Computed values

Formula  Space group  Theory  Remark  Result
Cu2TiO4  I4_1/amd, No. 141  DFT (r2SCAN)  -  largest local moment 0.66 μB; magnetic polarization J 0.00 T; lowest energy among non-FM spin configurations, referenced to FM -13 meV per magnetic atom
YTh4CoPd14  C2/m, No. 12  DFT (r2SCAN)  the magnetic order is undecided  largest local moment 1.09 μB; magnetic polarization J 0.02 T; spin polarization ratio at the Fermi energy (absolute value) 41 %; lowest energy among non-FM spin configurations, referenced to FM 1 meV per magnetic atom
LaCo2AlO5  C2/c  r2SCAN+U  the magnetic order is undecided  largest local moment 2.59 μB; magnetic polarization J 0.00 T; lowest energy among non-FM spin configurations, referenced to FM -20.4 meV per magnetic atom
Mg3FeInN4  P3m1  DFT (r2SCAN)  -  largest local moment 3.38 μB; magnetic polarization J 0.00 T; lowest energy among non-FM spin configurations, referenced to FM -409 meV per magnetic atom
NbVS4  Pbcm, No. 57  r2SCAN+rVV10  -  largest local moment 1.15 μB; magnetic polarization J 0.00 T; lowest energy among non-FM spin configurations, referenced to FM -5.7 meV per magnetic atom
CuTiO2(SeO3)  P2_1/c, No. 14  r2SCAN+rVV10  -  largest local moment 0.64 μB; magnetic polarization J 0.00 T; lowest energy among non-FM spin configurations, referenced to FM -15.6 meV per magnetic atom
Fe2Rh3Si  P4/mmm, No. 123  DFT (r2SCAN)  the magnetic order is undecided  largest local moment 3.37 μB; magnetic polarization J 1.22 T; spin polarization ratio at the Fermi energy (absolute value) 44 %; lowest energy among non-FM spin configurations, referenced to FM 0.0 meV per magnetic atom
L12 Mn3Sb  Pm-3m, No. 221  DFT (r2SCAN)  -  largest local moment 4.00 μB; magnetic polarization J 0.57 T; spin polarization ratio at the Fermi energy (absolute value) 49 %; lowest energy among non-FM spin configurations, referenced to FM -119 meV per magnetic atom